Relaxed structures from a DFT study of one impact of a neutral 25 eV Ar atom on fluorinated monoclinic HfO2(-111), with 18.3 F per nm², after 4.6 exchanges per nm² of O for 2 F; incident along the normal, on a line that passes 0.85 Å from F 2.1 Å below the top and 1.61 Å from Hf 2.9 Å below the top

They can include metastable forms, forms that only their symmetry keeps from distorting, and reference structures, such as a clean host or a free molecule. Many lattices were held, and may come from another functional. Learned potentials proposed many of the starting structures, and made any amorphous part.

A slab (60 F, 36 Hf and 42 O atoms), relaxed in r2SCAN with the first 45 atoms held:
138
Lattice="11.8704 0 0 -4.9449 11.0328 0 0 0 27.2" pbc="T T F"
F 9.338 1.95 2.002
F 3.736 5.632 2
F -1.868 9.308 2
F 6.496 1.331 2.55
F 0.893 5.012 2.549
F 7.156 8.689 2.55
F 2.478 2.904 2.79
F 8.741 6.584 2.793
F 3.136 10.257 2.793
F -0.059 2.375 2.91
F 6.208 6.051 2.912
F 0.603 9.726 2.913
F 7.902 3.656 3.112
F 2.297 7.333 3.113
F -3.308 11.009 3.113
F 10.588 0.273 3.436
F 4.982 3.952 3.436
F -0.624 7.63 3.437
O 4.238 0.622 3.831
Hf 9.644 2.478 3.787
O -1.368 4.301 3.831
Hf 4.039 6.155 3.787
O 4.898 7.978 3.832
Hf -1.566 9.832 3.787
Hf 6.326 0.195 4.047
Hf 0.721 3.875 4.045
Hf 6.986 7.552 4.046
Hf 3.796 2.488 4.232
Hf -1.809 6.166 4.234
Hf 4.457 9.844 4.233
F 8.348 0.873 4.5
F 2.743 4.551 4.499
F -2.862 8.229 4.502
Hf 0.484 0.349 4.714
Hf 6.749 4.027 4.713
Hf 1.143 7.705 4.713
F 1.806 2.053 4.871
O 5.873 2.157 4.941
F 8.072 5.729 4.874
O 0.267 5.835 4.941
F 2.467 9.407 4.875
O 6.533 9.512 4.942
O -0.677 2.062 5.205
O 5.588 5.74 5.205
O -0.017 9.419 5.206
O 2.886 6.905 5.441
O 8.5 3.221 5.457
O -2.695 10.585 5.466
O 3.782 2.857 6.203
O -1.778 6.586 6.175
O 4.463 10.257 6.18
O 6.601 0.206 6.546
O 0.998 3.835 6.516
O 7.26 7.538 6.483
O 0.208 0.269 6.793
O 6.481 3.935 6.813
O 0.867 7.6 6.81
Hf 6.169 9.301 7.048
Hf 5.477 1.992 7.136
Hf -0.09 5.612 7.052
O -1.393 4.082 7.283
Hf 5.964 5.967 7.332
O 4.874 7.76 7.262
Hf 0.383 9.641 7.302
O 4.223 0.409 7.367
Hf -0.304 2.28 7.376
Hf 8.533 3.482 7.502
O 3.996 5.341 7.504
Hf 2.928 7.148 7.492
Hf -2.687 10.84 7.484
O 9.623 1.658 7.577
O -1.536 9.04 7.593
Hf 8.316 0.112 7.792
Hf 2.737 3.772 7.793
Hf -2.864 7.509 7.751
O 8.089 5.53 7.995
O 2.442 9.176 8.036
O 1.756 1.794 8.15
O -3.948 9.297 8.203
O 1.615 5.58 8.318
O 7.233 1.974 8.358
F -1.164 6.465 8.571
F 5.05 10.124 8.572
O 4.479 2.947 8.694
F 0.47 9.917 9.344
O -0.31 2.665 9.419
O 5.992 6.157 9.35
O 8.824 3.635 9.641
O 3.319 7.251 9.565
F -2.374 10.91 9.629
F 0.15 0.051 9.755
O -3.261 7.435 9.792
O 2.882 11.028 9.831
O 2.34 3.677 9.919
F 0.865 7.498 9.953
Hf 7.85 5.578 10.096
Hf 2.291 9.05 10.209
Hf 1.303 1.673 10.281
F 6.276 8.566 10.301
F 5.611 1.555 10.504
F 6.468 3.801 10.512
F -0.011 4.971 10.493
Hf 1.964 5.742 10.515
Hf 7.67 1.893 10.561
Hf -3.703 9.34 10.645
Hf 4.351 3.293 10.68
F 9.717 1.526 10.881
Hf -1.433 3.522 11.044
O 3.974 5.232 11.057
Hf 4.926 7.114 11.055
F 4.081 9.098 11.152
F -2.349 5.414 11.277
F 3.054 1.925 11.42
F -1.751 9.131 11.433
F 1.363 0.122 11.727
F 6.78 6.184 11.691
F 0.252 2.497 11.824
F 2.49 7.356 11.765
F 1.188 9.507 11.843
F 8.567 3.185 12.042
F 7.698 8.682 12.344
F 7.118 1.099 12.384
F -0.536 7.163 12.399
F 1.444 5.242 12.455
F 4.301 0.118 12.64
F 5.112 2.916 12.639
F 4.886 7.248 12.935
F -0.977 4.26 12.987
Hf -0.491 9.139 13.101
Hf 5.562 1.313 13.889
Hf -0.021 5.807 13.959
F -1.974 9.163 14.227
F 0.523 7.781 14.378
F 0.747 10.35 14.374
F 4.09 1.736 14.972
F 6.946 1.92 15.005
F -1.59 6.03 14.967
F 1.155 5.041 15.202
